Task: estimate the HSE result for TaMo2MnRu2 intermetallic in No. 139 (remark: doubtful: it includes the strain energy of another functional's geometry).
Answer: formation energy referenced to the P4/mmm phases of Ta3MnRu2 and Mo3MnRu2 204.4 meV per atom